Calculated properties

r2SCAN+rVV10 gives the Sr(0001) [P63/mmc]/BaF2(111) [Fm-3m] interface a minimum distance across the interface d_min of 2.47 angstrom and an interface dipole barrier of 1.55 eV. r2SCAN+rVV10 predicts that the GeS(100) [Pnma]/GaSe(0001) [P-6m2] interface has an ideal work of separation of 0.281 J m⁻², a minimum distance across the interface d_min of 3.42 angstrom and an interface dipole barrier of 0.0748 eV.